Computed values

NbCoP (space group Pnma), (010) surface, 5.4 Å film by PBEsol -> D(E) averaged from about 0.2 eV below to about 0.2 eV above EF 1.011 states/eV per atom
(11-20) ScCuOS surface (space group R-3m), 9.0 Å film by BEEF-vdW -> E_vac − E_CBM 4.10 eV
Mg4La2PtAg (space group Amm2), (110) surface, 3.9 Å film by HSE06 -> calculated VBM–CBM gap 0.00 eV
SrMg11Pt (space group P-1), neutral point defect Pt_{Mg} (next to 8 Mg and 2 Pt), 26-atom cell by HSE06 -> D(E) averaged from about 0.4 eV below to about 0.4 eV above EF 0.423 states/eV per atom